{"compound": "CaAl2Si2-type BaCd2As2", "space_group": "P-3m1", "method": "r²SCAN's bands fitted to HSE06's (with spin-orbit coupling)", "HSE06+SOC band gap of the bands used [eV]": 0.89}